Simulation summary

crystal; case; theory; largest F–Hf–O bond angle [°]
gaseous HfF4(thf); name: tetrafluoro(tetrahydrofuran)hafnium; ωB97X-D3(BJ); 178